Computed values

Formula  Symmetry  Functional  Colour CIELAB (L*)  Colour CIELAB (a*)  Colour CIELAB (b*)  Colour CIELAB (C*)
LuPo  Fm-3m  r²SCAN+rVV10  70  6  39  40
AlGaLaSc  F-43m  r²SCAN  82  2  0.00  2
SrPd2Pt3  P6/mmm  r²SCAN  84  0.00  1  1
AgCaCuSi2  I-4m2  r²SCAN  66  2  -5  6